MgGa$_{2}$SiP$_{4}$ in #121 | DFT-r2SCAN | calculated minimum direct energy gap 1.820 eV
potassium magnesium copper sulfide (KMgCuS$_{2}$) in #13, +4.5% shear strain between [001] and [010] | DFT-PBEsol | calculated minimum direct energy gap 2.376 eV
yttrium aluminum fluoride (YAlF$_{6}$) in #225 | M06 | calculated minimum direct energy gap 8.876 eV
strontium scandium tantalum oxide (Sr$_{2}$ScTaO$_{6}$) in #123, on the lattice of Ba2ScTaO6 | ωB97X | calculated minimum direct energy gap 9.664 eV